DFT results

At the BEEF-vdW level, CuHfInPt [F-43m] shows a mean density of states in a window of roughly ±0.4 eV centred on E<sub>F</sub> of 0.363 states/eV per atom.
At the GAM level, a neutral Ir vacancy in SrIr2B2 [Fddd] (30-atom cell) shows a mean density of states in a window of roughly ±0.4 eV centred on E<sub>F</sub> of 0.248 states/eV per atom.